DFT results

1. amorphous HfO₂ surface at a coverage of 6.7 F atoms per nm², surface Hf atom (bonded to 5 O and F, and to C of the adsorbate; 3.3 Å below the adsorbate-free surface's top heavy atom) beside intact adsorbed InMe3, coverage = 0.84/nm2: PBEsol ΔSCF on r2SCAN+rVV10 geometries (remark: its lab check passed, but had no case like this; one small patch, and a learned potential made the glass; the surface is metastable, as it has a lower form; its calibration, in a metal, may not carry over; less sure for a transition metal in a compound) Hf 4f7/2 binding energy (referenced to the vacuum level of the adsorbate-free surface, calibrated to one measured line) 22.23 eV